Computed values

An O atom (of a hydroxyl; neighbours Zn at 2.20 Å (which has 4 O), In at 2.21 Å (5 O), In at 2.26 Å (5 O); H at 0.975 Å; 0.97 Å from the defect) at interstitial H (charge +1; as a hydroxyl; nearest metals Zn at 2.6 Å, In at 2.6 Å, In at 2.7 Å, Zn at 2.9 Å and Zn at 3.1 Å) in low-density amorphous InGaZnO<sub>4</sub> (5.24 g/cm³) was studied in HSE06 ΔSCF on r2SCAN geometries (remark: a learned potential made the glass; without the cell's charged background, about 0.2 eV higher per unit of positive charge), where its O 1s XPS binding energy shift vs. the mean over O atoms in the defect-free film equals 2.10 eV.